- lithium strontium phosphide (LiSrP) [P4/nmm], neutral Li monovacancy, periodic cell with 24 atoms: r2SCAN average nearest-neighbor outward relaxation at the defect site 0.067 Å, largest displacement of a host atom 0.170 Å
- LaPtPdIn intermetallic [R3m], (11-20) surface, 6.9 Å thick layer: HSE06 (remark: doubtful: it includes the strain energy of another functional's geometry) surface energy per unit area 1.1 J m-2
- MgCd2Se3 [C2/m], (110) surface, 11.2 Å film: r2SCAN ionization potential 5.2 eV
- tetragonal Rb₂KInF₆, Ge dopant on an In site, 1-in-4 replacement: PBEsol net spin magnetisation per cell 1 μB, largest on-site spin moment 0.278 μB
- Mg2CuAs2O8 [P-1]: SevenNet-l3i5 (machine-learned potential) formation energy per atom -1.6 eV atom⁻¹
- Sc3FeC4 [Immm], (010) surface, 6.5 Å film: HSE06 theoretical band gap E_g 0.0 eV [measured: bulk Sc3FeC4 (Immm): band gap 0 eV (a metal, no gap)]
- CaAuAl₂ intermetallic [Cmcm], (001) surface, 14.0 Å thick layer: HSE06 theoretical band gap E_g 0.0 eV
- CaScPt2Ga2 [P-3m1]: r2SCAN+SOC D(E) averaged from about 0.4 eV below to about 0.4 eV above E_F 0.520 states/eV per atom